First-principles data

According to DFT-r2SCAN, SbNO in Cc (remark: without LO-TO splitting) has an ω_max(Γ) of 886 cm-1.
At the r2SCANh level, NaCaLuH6 in P-6 (-1.5% biaxial strain in the (0001) plane, other dimensions held) shows a computed Eg (direct) of 4.809 eV.